rhombohedral TiFe3O6 in R3, #146 | PBE+U | largest local magnetic moment (spin contribution): 4.119 Bohr magnetons
orthorhombic MgNiF4 in Cmmm, #65 | r²SCAN | largest local magnetic moment (spin contribution): 1.776 Bohr magnetons